First-principles data

Within r²SCAN+U, CaBiCoO5 in P21/c is found to have a theoretical VBM–CBM gap of 1.5 eV. orthorhombic Al3Sr2 in Fdd2, No. 43 was studied in r²SCAN, where its 11 component of the elastic stiffness tensor in Voigt notation equals 61.5 GPa, its 12 component of the elastic stiffness tensor in Voigt notation equals 34.7 GPa, its 13 component of the elastic stiffness tensor in Voigt notation equals 15.6 GPa, its 22 component of the elastic stiffness tensor in Voigt notation equals 65.7 GPa, its 23 component of the elastic stiffness tensor in Voigt notation equals 24.7 GPa and its 33 component of the elastic stiffness tensor in Voigt notation equals 73.9 GPa. Within r²SCAN+rVV10, triclinic C12H28Cl2CuN4O10 in P-1, No. 2 is found to have a N 2p PDOS per atom integrated over occupied states of 4.1, a N 2p-band center vs. VBM (occupied states) of -6.14 eV, a H 1s PDOS per atom integrated over occupied states of 0.6, a H 1s-band center vs. VBM (occupied states) of -5.90 eV, a Cu 3d PDOS per atom integrated over occupied states of 9.4 and a Cu 3d-band center vs. VBM (occupied states) of -2.59 eV. Within r²SCAN, alpha-calcium pentafluoroaluminate is found to have a 44 component of the elastic stiffness tensor in Voigt notation of 53.8 GPa, a 55 component of the elastic stiffness tensor in Voigt notation of 64.6 GPa, a 66 component of the elastic stiffness tensor in Voigt notation of 26.1 GPa, a 15 component of the elastic stiffness tensor in Voigt notation of 62.3 GPa, a 25 component of the elastic stiffness tensor in Voigt notation of -19.4 GPa and a 35 component of the elastic stiffness tensor in Voigt notation of -24.4 GPa.